Simulation summary

Fe4Co (space group C2/m), (100) surface, 6.9 Å film | DFT-PBEsol (remark: doubtful) | surface energy per unit area 3.6 J m-2
(110)-oriented B2 AlNi surface (space group Pm-3m), 14.3 Å thick layer | EAM (force field) | surface energy per unit area 1.9 J m-2
(001)-oriented Ni3Co2 surface (space group Immm), 12.2 Å thick layer | DFT-PBEsol | surface energy per unit area 3.0 J m-2
(11-20)-oriented ZrSiC2 surface (space group P3m1), 8.3 Å thick layer | DFT (LDA) (remark: doubtful: it includes the strain energy of another functional's geometry) | surface energy per unit area 1.5 J m-2